Computed values

GaCr4W in F-43m, No. 216, Pb substituting for Ga (PbGa), 1/4 substitution / HSE / density of electronic states g(E) within roughly 0.4 eV on either side of the Fermi level 0.436 states/eV per atom
Pd5PtLa2 in Pbam, No. 55 / GGA-PBEsol / density of electronic states g(E) within roughly 0.4 eV on either side of the Fermi level 0.386 states/eV per atom
AlV2N in P6_3/mmc, No. 194, neutral antisite Al on the vanadium sublattice (Al_{V}), 32-atom simulation cell / MS-B86bl / density of electronic states g(E) within roughly 0.4 eV on either side of the Fermi level 0.666 states/eV per atom
MnRbFrF5 in Pmmm, No. 47, Fe substituting for Mn (FeMn), 1/4 substitution / r2SCAN+rVV10 / net magnetic moment of the simulation cell (spin only) 1 Bohr magnetons / maximum spin magnetic moment on a single atom 4.121 Bohr magnetons
Fe2Co3Si3 in Amm2 / PET-OMat-S (machine-learned potential) (remark: doubtful: the cell and its end members may not have kept one structure) / mixing enthalpy with respect to Cmmm Fe5Si3 and Cmmm Co5Si3 16.91 meV per atom
Zn4Cu2Y3, (001) surface slab, around 8 Å in thickness, indices relative to the ordered structure's axes, outermost Y exchanged for Sc / HSE / density of electronic states g(E) within roughly 0.2 eV on either side of the Fermi level 0.590 states/eV per atom
BeNaP(11-20) surface in P-6m2, No. 187, slab thickness = 20.1 Å / GGA-PBEsol / specific surface energy 1.0 J/m2
Zn3Cd3S4Te2 in Cm, No. 8, neutral antisite Cd on the Te sublattice (CdTe) (next to 1 Cd and 3 Zn), 36-atom simulation cell / B3LYP+SOC / calculated largest energy gap near the Fermi level 1.608 eV / calculated ε(lowest unoccupied) − ε(highest occupied) 1.608 eV